Task: estimate the GGA-PBEsol result for La$_2$MgN$_3$ (space group Immm).
Answer: lowest optical phonon at the zone centre (negative if imaginary) -169.8 cm⁻¹

Q: What does r2SCAN+rVV10 give for C$_{16}$H$_4$F$_6$P$_2$Se$_2$ (space group P$\bar{1}$) (remark: doubtful: the cell isn't fully relaxed)?
A: The volume is 12 Å³/atom.

Task: estimate the rSCAN result for V$_3$As$_2$ (space group P4/m) (remark: doubtful).
Answer: net magnetic moment 0.5 μB/atom

Task: estimate the GGA-PBEsol result for RuAgF$_6$ (space group R$\bar{3}$) (uniaxial [0001] strain of -2.4%) (remark: doubtful).
Answer: hole mass (harmonic mean over directions) 3.430 m_e

Q: What does r²SCAN give for BaCu$_2$O$_2$ (space group I4$_1$/amd) (uniaxial [001] strain of +3%)?
A: The energy relative to the unstrained cell is 4.071 meV/atom and the uniaxial stress, positive in tension is 2.645 GPa.

Q: What does PBEsol+DMFT give for Ca4Co3Ir3Pb2 (space group R-3m) (+3% biaxial strain in the (0001) plane, other dimensions held)?
A: The theoretical band gap is 0.0 eV.

Task: estimate the GGA-PBEsol result for Zn3SeTe2 (space group I-4m2).
Answer: formation energy -0.5 eV/atom

Task: estimate the r²SCAN result for AlB2-type titanium diboride (space group P6/mmm) (+1.12% shear, axes [1$\bar{1}$00] and [11$\bar{2}$0]).
Answer: mean distance to the nearest neighbour 1.949 Å, shortest distance from Ti to its first shell of neighbours 2.369 Å and longest distance from Ti to its first shell of neighbours 2.383 Å